DFT results

formula	symmetry	functional	result
Na6OCl4	R-3c	r²SCAN	absolute value of eQV_zz/h at the oxygen nucleus 1.10 MHz; highest NQR transition frequency for O 0.329 MHz
AgPd3Mg2	P4/mmm	r²SCAN	shear modulus μ 35.0 GPa; Young's modulus E 95.3 GPa; Poisson's ratio 0.36; D_calc 8.37 g/cm^3; bulk modulus B 115 GPa; AU 6.7
WPtCsO6	Imma	r²SCAN	Bader volume averaged over Cs sites 34.6 Å^3; Bader volume averaged over Pt sites 11.6 Å^3; Bader volume averaged over W sites 8.6 Å^3; Bader volume averaged over O sites 13.2 Å^3
Li4GaF7	F-43m	r²SCAN	number of electrons in occupied 4s states per Ga atom 0.4; centre of gravity of the occupied Ga 4s states with respect to the top of the valence band -4.47 eV; number of electrons in occupied 4p states per Ga atom 0.6; centre of gravity of the occupied Ga 4p states with respect to the top of the valence band -2.63 eV; number of electrons in occupied 2p states per F atom 5.7; centre of gravity of the occupied F 2p states with respect to the top of the valence band -1.12 eV
Mn2NbTa	P4/mmm	r²SCAN	plasma frequency 4.84 eV; root-mean-square Fermi velocity 7.05 ×10⁵ m/s; ρλ 15.2 ×10⁻¹⁶ Ω m²; minimum plasma energy ħω_p 4.81 eV; ħω_p (max) 4.89 eV; ρ0λ along the best axis 14.9 ×10⁻¹⁶ Ω m²
FePt9Ga2	P4/mmm	r²SCAN	EFG Vzz (Fe) -0.81 ×10²¹ V/m²; electric field gradient asymmetry η at the iron nucleus 0.33; EFG Vzz (Ga) 0.20 ×10²¹ V/m²; electric field gradient asymmetry η at the gallium nucleus 0.17; absolute value of eQV_zz/h at the gallium nucleus 0.847 MHz; highest NQR transition frequency for Ga 0.425 MHz
WO5P	C2/c	r2SCAN+U	electron density-of-states effective mass 1.7 m0; effective density of states in the conduction band at 300 K 5.4e+19 per cm³; energy distance to the next-lowest conduction band with the same spin orientation 0.09 eV; valence-band hole effective mass 5.1 m0; hole DOS mass mdh 8.4 m0; VB effective density of states at 300 K 6.1e+20 per cm³
C19H10ClNO4	Cc	r2SCAN+rVV10	minimum hydrogen–nitrogen bond distance d_min 1.02 Å; minimum carbon–hydrogen bond distance d_min 1.08 Å; minimum carbon–oxygen bond distance d_min 1.21 Å; minimum C–C interatomic distance 1.35 Å; minimum carbon–nitrogen bond distance d_min 1.35 Å; minimum carbon–chlorine bond distance d_min 1.72 Å